Simulation summary

According to detailed balance with unit sticking on optB88-vdW//rev-vdW-DF2, BCl3 adsorbed on Cu(111) (remark: the same calculation in rev-vdW-DF2 missed its lab check on binding energies) has a log10 of the desorption rate constant in s⁻¹ (200 °C) of 12.1, a log10 of the desorption rate constant in s⁻¹ (300 °C) of 12.7 and a log10 of the desorption rate constant in s⁻¹ (400 °C) of 13.1.
At the optB88-vdW//rev-vdW-DF2 level, the dissociation of adsorbed CHCCHCO into adsorbed CCCHCO and H on Co(0001) (remark: not checked against measurements) shows a reaction energy (each species adsorbed separately) of 0.36 eV.